Computed values

With DFT-PBE, we obtain for a sheet of Bi2Sb2SeTe2S3 (remark: doubtful: the cell and its end members may not have kept one structure) a ΔE_mix vs. isostructural 2D Bi2Sb2SeTe5 and 2D Bi2Sb2SeS5 of -0.800 meV/atom.